compound  space group  method  lattice constant a [Å]  lattice constant b [Å]  lattice constant c [Å]  density [g/cm³]  mean distance to the nearest neighbour [Å]  β of the conventional cell [°]
monoclinic CoFe2Mn3  Pm  PBEsol  2.397  3.924  6.794  8.716  2.383  90.37